Calculated properties

When MgSn3O4 in C2/m is calculated with r2SCAN+D3(BJ) (remark: doubtful), the average electron effective mass is 0.68 m0.
We ran LDA+U on CdCo2F6 in P-31m and found that its average electron effective mass is 0.47 m0.